Calculated properties

compound, space group, functional, mixing enthalpy with respect to Fm-3m Ca2ZnSi and Fm-3m Ca2CdSi [meV atom⁻¹]
Ca8 Cd3 Si4 Zn1, "Pm-3m, No. 221", DFT (PBEsol), 0.619
Ca4 Cd1 Si2 Zn1, "P4/mmm, No. 123", r2SCAN meta-GGA, 0.826